At the MS2 level, ordered NbS1.5Se0.5 (P3m1) (remark: doubtful: it includes the strain energy of another functional's geometry) shows a formation energy of -1.06 eV per atom.